Calculated properties

formula & system & functional & remark & intensity-weighted band center in the harmonic approximation [cm⁻¹] \\
\hline
β-Si3N4(0001) with surface densities of 6.0 nm⁻² for NH2 and 6.0 nm⁻² for NH & band of the rock of NH2 bonded to Si (2 modes per cell) at the reacting site before the step N-H* + Si(nPr)Cl3 → N-Si(nPr)Cl2* + HCl, cell area 1.5 nm² & PBEsol & such values missed their lab check in r2SCAN+rVV10; less sure, as it couples to atoms that were held & 849 \\